DFT results

Q: What does DFT (r2SCAN) give for PdSi3P4 (space group I-42m, tetragonal)?
A: The gap slope with pressure is -6.2 meV/GPa, the calculated gap slope with log volume is 0.69 eV and the hydrostatic bulk modulus is 110 GPa.

Q: What does DFT (r2SCAN) give for Y2Ir2ZnAl (space group Ibam)?
A: The interband ε2 (0.5 eV) is 49, the interband ε2 (0.75 eV) is 33, the interband ε2 (1 eV) is 32, the interband ε2 (1.25 eV) is 31, the interband ε2 (1.5 eV) is 30 and the interband ε2 (2 eV) is 19.

Task: estimate the DFT (r2SCAN) result for rutile-type RuO2.
Answer: colour CIELAB (L*) 66, colour CIELAB (a*) 7, colour CIELAB (b*) 19 and colour CIELAB (C*) 21

Q: What does DFT (r2SCAN) give for ScTl (space group P4/mmm, tetragonal)?
A: The wavelength (dip in reflectance) is 720 nm and the reflectance (dip in reflectance) is 49 %.